Crystal  Symmetry  Functional  Result
Y₄ThN₄  R-3m, no. 166  r²SCAN  crystal density 6.83 g/cc; signed distance to the hull of all other phases (positive above) 85 meV atom⁻¹; cohesive energy 6.28 eV/atom; density of states at the Fermi energy 0.31 per eV per atom
magnesium selenate  Cmcm, no. 63  r2SCAN+U+rVV10  crystal density 3.90 g/cc